First-principles data

1. La5Nb2O12 in C2/m: HSE06 formation energy from the elements -3.4 eV per atom
2. ordered Cs0.5Li0.5I in Immm: r2SCAN formation energy from the elements -1.7 eV per atom
3. D019 Ni3Sn: LDA formation energy from the elements -0.1 eV per atom [observed: formation enthalpy -93.8 kJ/mol (LT, 298 K)]
4. ZrZn2 in P63/mmc: PET-OMAD-S (machine-learned potential) formation energy from the elements -0.3 eV per atom [observed: ZrZn2 (Fd-3m): formation enthalpy -148 kJ/mol (298 K)]
5. SrIr2Si2 in I4/mmm: PBEsol formation energy from the elements -0.9 eV per atom
6. Ti3V3C5N in P4/mmm: MACE-MPA-0 (machine-learned potential) formation energy from the elements -0.8 eV per atom
7. BaAuO2 in P63/mmc: MACE-MPA-0 (machine-learned potential) formation energy from the elements -1.5 eV per atom
8. TiSiC2 in R3m: r2SCAN formation energy from the elements -0.2 eV per atom
9. Sn4Te4SSe3 in Cm: rVV10 formation energy from the elements -0.2 eV per atom
10. Ti2TaWC4 in P2/m: HSE06 (remark: doubtful: it includes the strain energy of another functional's geometry) formation energy from the elements -0.7 eV per atom
11. BaPdSi3 in I4mm: r2SCAN formation energy from the elements -0.5 eV per atom
12. Mg2Sc2Cu3Zn in P-4m2: HSE06 formation energy from the elements -0.2 eV per atom
13. Fr2K2OBr2 in I4/mmm: rSCAN formation energy from the elements -1.7 eV per atom
14. Ni2SnSb in P-6m2: TM formation energy from the elements -0.4 eV per atom
15. W2Ga in I4/mcm: PBEsol formation energy from the elements 0.2 eV per atom
16. LiRhPdZn in F-43m: r²SCAN+rVV10 formation energy from the elements -0.4 eV per atom
17. TaRhRu in P63/mmc: MS-PBEl formation energy from the elements -0.4 eV per atom
18. ordered Au2Te0.5Se2.5 in I4/m: r2SCAN formation energy from the elements 0.1 eV per atom
19. PN2F5 in P1: r²SCAN+D3(BJ) (remark: doubtful) formation energy from the elements -2.1 eV per atom
20. SrMgCu2Ge2 in P-3m1: r2SCAN formation energy from the elements -0.4 eV per atom
21. RhPd2Sn in P4/mmm: MACE-MPA-0 (machine-learned potential) formation energy from the elements -0.4 eV per atom
22. YTeF in P63mc: r2SCAN formation energy from the elements -2.7 eV per atom
23. In4P3N in Cm: r²SCAN+D4 formation energy from the elements -0.2 eV per atom
24. Y3TeS2 in P-3m1: optB88-vdW (remark: doubtful: it includes the strain energy of another functional's geometry) formation energy from the elements -2.1 eV per atom